Computed values

B20 cobalt monosilicide, dilute Fe impurity by r2SCAN meta-GGA -> E_sol(Fe_Si) 0.55 eV, solution energy of Fe on the Si site at saturation 1.25 eV, ΔV per Fe-for-Si substitution 3.1 Å^3